Q: What does DD-PBE0 give for amorphous indium gallium zinc oxide (In:Ga:Zn = 2:2:1 in atomic ratio) with interstitial hydrogen (N = 168 atoms, sample 5, EF − E_CBM = 0, with respect to ½H2) (remark: a learned potential made the glass; the activation energy is too high, to judge by measurements)?
A: The lowest formation energy plus long-range migration barrier (charge +1) is 0.54 eV.

Task: estimate the DD-PBE0 result for interstitial H in amorphous In-Ga oxide (In:Ga = 3:1) (180-atom sample no. 6, Fermi level at the conduction band minimum, against ½H2) (remark: a learned potential made the glass; the activation energy is too high, to judge by measurements).
Answer: lowest formation energy plus long-range migration barrier (charge +1) 0.33 eV

Q: What does DD-PBE0 give for interstitial hydrogen in amorphous gallium zinc oxide (Ga:Zn = 1:5) (N = 150 atoms, sample 6, EF − E_CBM = 0, with respect to ½H2) (remark: a learned potential made the glass; the activation energy is too high, to judge by measurements)?
A: The lowest formation energy plus long-range migration barrier (charge +1) is 0.90 eV.

Q: What does DFT-r2SCAN give for an O vacancy in amorphous Ga2O3 (180-atom sample no. 6, Fermi level at the conduction band minimum, against ½O2) (remark: a learned potential made the glass; not checked against measurements; corrected for the glass's own relaxation)?
A: The lowest formation energy plus long-range migration barrier (charge +2) is 4.83 eV.